Computed values

## Hf3Sn in Pm-3n
rev-vdW-DF2 results
min. optical phonon freq. at Γ (imag. as negative): 68.52 cm-1

## LaAgO in P4/nmm
LDA results
min. optical phonon freq. at Γ (imag. as negative): 44.38 cm-1